{"formula": "W replacing Ni at the (101) twin boundary in NiSi with the MnP structure", "case": "Ni substitutional site, 1.8 Å off the boundary plane, 1 solute/1.01 nm²", "xc": "r2SCAN", "remark": "not checked against measurements", "segregation energy E_seg (zero: solute substituting in bulk NiSi, negative: bound) [eV]": -0.21}
{"formula": "C on the Si site at the Pnma NiSi(010)/Ta-terminated WC-type TaN(0001) coincidence interface", "case": "substitution at the most open Si site, coverage one solute per 1.42 nm², 5 and 19 surface cells matched, relative rotation 7.4°, TaN strained 3.5% and -3%", "xc": "r2SCAN", "remark": "not checked against measurements; an idealized interface, with no sites tried inside the TaN", "segregation energy E_seg (zero: solute substituting in bulk NiSi, negative: bound) [eV]": -1.41}
{"formula": "Al substituting for Ni at the coincidence interface of Pnma NiSi(010) with two sheets of graphene", "case": "one solute atom per 1.13 nm², matched at 4:21 surface cells, rotated by 12.6°, graphene strained by 2.4% and 1%", "xc": "rev-vdW-DF2", "remark": "not checked against measurements; an idealized interface, with no sites tried inside the graphene", "impurity segregation energy at the most favourable site with respect to a substitutional lattice site in bulk NiSi (negative = exothermic) [eV]": -1.98}